* tetragonal Sc<sub>2</sub>NbSi<sub>2</sub> (P4/mbm): r²SCAN magnetic moment per atom 0.00 μ_B/atom
* tetragonal La<sub>4</sub>Zn (I4/mmm): r²SCAN Im ε<sub>inter</sub> at ħω = 3 eV 8.9, Im ε<sub>inter</sub> at ħω = 5 eV 3.6
* orthorhombic Zr<sub>2</sub>AlSe (Cmcm): r²SCAN G 54.2 GPa, Young's modulus 139 GPa, Poisson's coefficient ν 0.28, density ρ 5.97 g/cm^3, bulk modulus 104 GPa, universal anisotropic index 1.3
* monoclinic MnSb2S4 (C2/m): r2SCAN+rVV10 shifted to the HSE06 gap refractive index (589 nm, nearly ⊥ ab plane) 3.36, index of refraction at 8° to the a-axis for a wavelength of 589 nm 3.68, index of refraction at 8° to the b-axis for a wavelength of 589 nm 3.78